First-principles data

Formula & Case & Theory & Remark & Result \\
\hline
the gas-phase reaction Al(CH3)Br2 → AlBr + CH3Br & - & CCSD(T)//PBE0-D3(BJ) & the same calculation in ωB97M-V missed its lab check on main-group barriers & single-step activation enthalpy at 298 K 416.2 kJ/mol \\
Ru adatom on free-standing 1L 1H-MoSe2 with a MoSe6 nanopore (one Mo and all six Se bonded to it absent) & - & HSE06+rVV10 on r2SCAN+rVV10 geometries & the same calculation in r2SCAN+rVV10 missed its lab check; includes a lasting relaxation of the sheet; the empty opening is metastable & transition-state energy relative to the isolated atom, for passage through the sheet -5.45 eV; energy at the through-sheet saddle point with respect to an adatom on the defect-free sheet -3.27 eV \\
Si(NH2)2(OH)-NHSiH3 + H3PO4 reaction in water (Si–N bond breaking, silicon nitride cluster model) & 3 extra explicit H2O, [etchant] = 1 M, associative pathway & ωB97M-V/SMD//B3LYP-D4 & this method missed its lab check; the change with temperature is unreliable; probably overstates the barrier, as another protonated group would leave first; ωB97M-V's Si-N barriers are far below those from measured etch rates & overall free-energy barrier ΔG‡ (80 °C, largest climb from the reactants or any earlier minimum, even an off-pathway one) 57.0 kJ/mol; log10(k_Eyring/s⁻¹) per bond at 80 °C with 1 mol/L etchant 4.4; overall free-energy barrier ΔG‡ (160 °C, largest climb from the reactants or any earlier minimum, even an off-pathway one) 59.0 kJ/mol; log10(k_Eyring/s⁻¹) per bond at 160 °C with 1 mol/L etchant 5.8 \\
Rh-on-Rh(111) thermal ALD (RhCp(CO)2 → O2 → NH3) & doses: 10 Pa for 2 s then 100 Pa for 10 s then 100 Pa for 10 s, with 5 s purges & a mean-field microkinetic model on r2SCAN+rVV10//rev-vdW-DF2 (worse than guessing on published processes) & this model missed its lab check; the model has no sink for the precursor's carbon, so any that stays limits growth; no sign that the precursor is stable; the slab's lower magnetic state isn't used & high-temperature end of the ALD window for a scan from 50 to 400 °C 400 °C \\